Computed values

YRb₂SbTe₄ [P2/m]; PBEsol; volume 36.2 Å³ per atom
SnCu₅ [F4̄3m]; LDA; formation energy 0.06 eV per atom